Calculations on the (100) surface of LaAuInGa<sub>2</sub> (Imm2) (film thickness 8.7 Å) with r2SCAN+D3(BJ) yield a density of states N(E) averaged over approximately E<sub>F</sub> ± 0.2 eV of 0.593 states/eV per atom.

Calculations on the (110) surface of YInBi<sub>2</sub> (P4/mmm) (film thickness 8.8 Å) with r2SCAN yield an electron work function of 3.78 eV.